First-principles data

PBEsol run on NiPtRu2 (space group P4/mmm, no. 123), ε_[100] = -2.4%, uniaxial finished: N(E) within ~0.2 eV of E_F = 1.698 states/eV per atom, mean Fermi velocity ⟨v_F⟩ = 2.945 10⁵ m/s, E(ε) − E(0) = 7.487 meV/atom, uniaxial stress (tension positive) = -7.154 GPa